Calculated properties

| Crystal | Space group | Functional | Remark | Highest zone-center phonon frequency [cm-1] |
|---|---|---|---|---|
| CaN2Zr | R-3m | LDA | without LO-TO splitting | 619 |
| Ca3Ag3SbP2 | P-6 | r²SCAN | without LO-TO splitting | 240 |
| Ag7Ga | Fmmm | GFN1-xTB (tight binding) | without LO-TO splitting | 168 |
| Fe2Ir5Si | Pbam | MACE-MPA-0 (machine-learned potential) | not the ground state; without LO-TO splitting | 354 |